{"formula": "In2O3 in the amorphous phase", "case": "In atom (bonded to 4 O; 3.78 Å from the defect) at interstitial H (charge -1; as H on metal; nearest metals In at 1.7 Å, In at 3.1 Å, In at 3.1 Å, In at 3.2 Å and In at 3.5 Å)", "xc": "DFT (r2SCAN)", "remark": "not checked against measurements; a learned potential made the glass; usually not the lowest form at this charge; includes a lasting rearrangement of the glass; without the cell's charged background, about 0.2 eV higher per unit of positive charge; with the core hole its sign may differ", "initial-state In 1s binding energy relative to the average for indium in the defect-free film [eV]": 0.30, "defect-induced initial-state shift in the In 1s binding energy of the same atom [eV]": 0.01}
{"formula": "α-cristobalite SiO2(101) with a single-silanol surface concentration of 4.9 × 10¹⁴ cm⁻²", "case": "reaction O-SiMeCl2* + NH3 → O-SiMeCl(NH2)* + HCl (co-reactant's ligand exchange; following O-H* + SiMeCl3 → O-SiMeCl2* + HCl; the grafted Si is bonded to one O of the surface), lateral cell size 1.63 nm²", "xc": "r²SCAN+rVV10", "zero-point energy correction to the activation barrier from the adsorbed state [eV]": 0.07, "zero-point vibrational energy (ZPVE) correction to the transition state energy with respect to the isolated reactants [eV]": 0.16, "zero-point energy correction to the adsorption energy before reaction [eV]": 0.09, "vibrational zero-point energy of the separated products relative to the separated reactants [eV]": -0.05}
{"formula": "m-HfO2(-111) surface, adsorbate-free", "case": "reaction AlMe2(OiPr) → AlMe(OiPr)* + Me* (dissociative adsorption), lateral cell size 1.31 nm²", "xc": "r²SCAN+rVV10", "dipole change Δp along the outward normal, adsorbed products vs. surface before the step [e Å]": 0.05}
{"formula": "hexagonal GaN", "case": "Sc-Be pair (ScGa–BeGa), spin magnetic moments of 1 and 0 μB in charge states 0 and -1, respectively", "xc": "DFT (r2SCAN)", "remark": "one charge would lose its carrier to a band; from an extrapolated curve; such barriers missed their lab check, and real ones can be far lower", "Marcus barrier height for electron trapping at the defect with charge 0 [eV]": 0.77, "classical hole capture barrier at charge -1 from the configuration coordinate diagram [eV]": 0.21, "activation barrier for capture of a hole at charge -1, Marcus model [eV]": 0.20}
{"formula": "hydroxylated m-ZrO2(-111) surface with 4.5 nm⁻² of bridging OH", "case": "reaction O-H* + Ta(NMe2)5 → O-Ta(NMe2)4* + HNMe2 (first ligand exchange), lateral cell size 1.33 nm²", "xc": "HSE06-D3(BJ)//r²SCAN+rVV10", "remark": "not checked against measurements; includes a rearrangement of the surface", "energy of adsorption of the unreacted species (exothermic taken as negative) [eV]": -1.78}
{"formula": "substitutional F on the O site in amorphous Ga-Zn-O (Ga:Zn = 1:1)", "case": "EF at the conduction band edge, referenced to half the total energies of F2 and O2", "xc": "DD-PBE0", "remark": "a learned potential made the glass; not checked against measurements", "σ(E_f) over sites, q = +1 [eV]": 0.33}
{"formula": "non-crystalline In-Zn oxide of metal composition In:Zn = 1:5", "case": "O atom (bonded to 2 In and 2 Zn; 3.02 Å from the defect) at interstitial H (charge -1; as H on metal; nearest metals Zn at 1.7 Å, In at 1.9 Å, In at 2.8 Å, Zn at 2.8 Å and Zn at 2.9 Å)", "xc": "DFT (r2SCAN)", "remark": "not checked against measurements; a learned potential made the glass; usually not the lowest form at this charge; without the cell's charged background, about 0.2 eV higher per unit of positive charge; with the core hole its sign may differ", "initial-state O 1s binding energy relative to the average for oxygen in the defect-free film [eV]": 0.28, "defect-induced initial-state shift in the O 1s binding energy of the same atom [eV]": -0.28}
{"formula": "sinoite (N2OSi2)", "case": "vacancy-Al pair (VN–AlSi), global-minimum configuration found for each charge state", "xc": "hybrid DFT (HSE06)", "remark": "the supercell may bias an open shell's anisotropy; not checked against measurements", "strain derivative of the defect formation energy, dE_f/dε, for biaxial tension in the (001) plane, q = -1, EF at the VBM [meV/%]": -11, "strain derivative of the defect formation energy under uniaxial tension along [100], charge state -1, Fermi level at the VBM [meV/%]": -53}
{"formula": "Ca-doped wurtzite ZnS with Ca on 33.3% of cation sites", "case": "stress-free, one Zn32Ca16S48 SQS, most favourable unconstrained ferroelectric reversal path identified in a cell of 48 f.u.", "xc": "DFT-PBEsol", "remark": "not checked against measurements", "ΔEsw (switching barrier) [meV per formula unit]": 29.9}
{"formula": "single Ru adatom on monolayer h-BN under 3% of biaxial tension", "xc": "r²SCAN+rVV10", "shortest interatomic distance to B at the top of the lowest hopping barrier [angstrom]": 2.15, "height above the topmost atom of the clean surface at the saddle point of the lowest-barrier hop [angstrom]": 2.01, "q_Bader(TS), lowest-barrier hop [e]": 0.18, "absolute Hirshfeld spin moment of the adatom at the saddle point of the easiest hop [μ_B]": 1.86}
{"formula": "rutile TiO2", "sg": "P42/mnm", "case": "Pd on Ti's site, net spin 1 μB at charge -1 and 2 μB at charge -2", "xc": "DD-r²SCAN", "remark": "depends on the cell's size; the host also self-traps holes; such barriers missed their lab check, and real ones can be far lower", "activation barrier for capture of a hole at charge -2, Marcus model [eV]": 0.18}
{"formula": "TiSi2O6 glass", "case": "one NO molecule", "xc": "transition-state theory on rev-vdW-DF2 on r²SCAN+rVV10 geometries", "remark": "not checked against measurements; a learned potential made the glass; the search can miss sites where the gas takes an electron or reacts; uncertain by an order of magnitude or more; a real film may be far more permeable; in some cells the top is approximate, as no saddle converged", "log₁₀[P/(mol m⁻¹ s⁻¹ Pa⁻¹)] for the dilute gas at 200 °C, 5-cell median": -25.2, "log₁₀[P/(mol m⁻¹ s⁻¹ Pa⁻¹)] for the dilute gas at 400 °C, 5-cell median": -22.3, "log₁₀[P/(mol m⁻¹ s⁻¹ Pa⁻¹)] for the dilute gas at 900 °C, 5-cell median": -19.3}